N2SeZr2 (P-3m1) / LC-ωPBE / calculated energy gap: 5.76 eV
In2SSb2SeTe4 (P2/m), on the lattice of Bi2Sb2SeSTe4 / MGGAC / calculated energy gap: 0.00 eV